Calculated properties

Si(100)(2×1) with two H atoms per dimer (one on each Si), etch step (*Si)2(*SiH)SiF + HF(g) + H2O(g) → (*Si)2SiF2 + *SiH2 + H2O(g) (HF breaking the Si-Si dimer bond, with H2O as the proton's relay; biaxially strained by -2%), 1.14 nm² cell; RPBE//r2SCAN+rVV10 (remark: r2SCAN+rVV10 missed its lab check on barriers); reaction barrier measured from the adsorbed initial state 1.50 eV; transition-state energy relative to the separated reactants 1.19 eV; reverse activation barrier with respect to the adsorbed final state 2.02 eV
amorphous SiO2 surface with OSiMe3 and OH coverages of 2.1 and 2.1 nm⁻², respectively, etch step (*O)3Si(OSi(CH3)3) + HF(g) → (*O)3SiF + Si(CH3)3(OH)(g) (HF replacing OSi(CH3)3), at the Si that starts bonded to O at 1.59, O at 1.61, O at 1.65 and O at 1.65 Å, whose 1.59 Å bond breaks, 1.45 nm² cell; HSE06-D3(BJ)//r2SCAN+rVV10 with a ωB97M-V cluster correction (remark: r2SCAN+rVV10 missed its lab check on barriers; one patch of a glass that a learned potential made; one site of one small amorphous model); reaction barrier measured from the adsorbed initial state 1.17 eV; transition-state energy relative to the separated reactants 0.75 eV; reverse activation barrier with respect to the adsorbed final state 1.12 eV